Calculated properties

| compound | symmetry | case | theory | remark | result |
|---|---|---|---|---|---|
| C-type yttrium sesquioxide | - | pair made of Hf at the Y position and Si at the Y position (Hf_Y–Si_Y), net charge 0, at the Y lattice position having 6 O atoms 2.25 to 2.33 Å away | r²SCAN | such values missed their lab check | initial-state ΔBE(O 1s) vs. defect-free crystal (single atom at r = 3.4 Å from defect center) 0.24 eV; initial-state ΔBE(O 1s) vs. defect-free crystal (single atom at r = 3.8 Å from defect center) 0.23 eV; initial-state ΔBE(O 1s) vs. defect-free crystal (single atom at r = 4.4 Å from defect center) -0.04 eV; initial-state ΔBE(O 1s) vs. defect-free crystal (single atom at r = 4.7 Å from defect center) -0.03 eV; initial-state ΔBE(O 1s) vs. defect-free crystal (single atom at r = 4.9 Å from defect center) 0.16 eV |
| monoclinic HfO2 | P21/c | F on O's site next to La on Hf's site, charge -2, on the O site with 3 Hf at 2.04 to 2.14 Å | r²SCAN | such values missed their lab check | initial-state O 1s BE shift vs. pristine bulk (one atom at 3.1 Å from the defect center, lower-valued of 2 distinct environments there) -0.73 eV; initial-state O 1s core-level shift (CLS, binding-energy scale) from pristine bulk for one atom in the shell 3.1 Å from the defect center, higher in value of the shell's 2 site classes -0.24 eV; initial-state ΔBE(O 1s) vs. defect-free crystal (single atom at r = 3.6 Å from defect center) -0.62 eV; initial-state O 1s BE shift vs. pristine bulk (one atom at 3.8 Å from the defect center, lower-valued of 2 distinct environments there) -0.54 eV; initial-state O 1s core-level shift (CLS, binding-energy scale) from pristine bulk for one atom in the shell 3.8 Å from the defect center, higher in value of the shell's 2 site classes -0.27 eV |